{"compound": "V12MnAl3", "space_group": "#47", "system": "v_Al^{×} (site 2 of 2), 32-atom supercell", "method": "r2SCAN meta-GGA", "density of states within about 0.4 eV of the Fermi level [states/eV per atom]": 1.145}
{"compound": "BaSrPdGa", "space_group": "R3m", "method": "N12-SX", "density of states within about 0.2 eV of the Fermi level [states/eV per atom]": 0.782, "mean Fermi velocity [10⁵ m/s]": 4.473}
{"compound": "RhCo4Ga5", "space_group": "P4/mmm", "system": "neutral Ga vacancy (site 3 of 3), 40-atom cell", "method": "DFT (PBEsol)", "remark": "doubtful", "net spin moment of the cell [μB]": 0.257}
{"compound": "Ca2Cu2AsSb", "space_group": "#187", "system": "V_As^{×}, 24-atom host supercell, chemical potentials taken from the elemental phases", "method": "MACE-MPA-0 (machine-learned potential)", "formation energy [eV]": 3.44}